At the r2SCAN level, CuBSeS (I212121) (at 600 K) shows a phonon frequency below which 50% of the heat is carried for a grain size of 100 nm of 57 1/cm and a phonon frequency below which 90% of the heat is carried for a grain size of 100 nm of 170 1/cm. At the r2SCAN+rVV10 level, CdZn4Te5 (P3m1) shows a mass-specific isochoric heat capacity at 298 K of 0.238 kJ/(kg K).